DFT results

beta-cristobalite SiO2 [I-42d], -1.2% biaxial strain parallel to (100) / DFT (PBEsol) / electron effective mass: 0.53 m_e [experimental value: SiO2 (amorphous): electron mass 0.5 m_e (film, tunnelling effective mass, thermally grown thin oxide, Fowler-Nordheim tunnelling)]
CaMgTi4O10 [Amm2] / DFT (PBEsol) / formation energy: -3.03 eV/atom
CaMg2BN3 [I4/mmm] / DFT (PBEsol) / hole mass (harmonic mean over directions): 0.881 m_e / shear modulus (Hill average): 40.78 GPa / Young's modulus (Hill average): 108.1 GPa / elastic constant C11: 162.0 GPa / elastic constant C12: 91.73 GPa
Zr2Co3Ni [R-3m], +1.5% biaxial strain in the (10-10) plane, other dimensions held / DFT (PBEsol) / computed band gap: 0.00 eV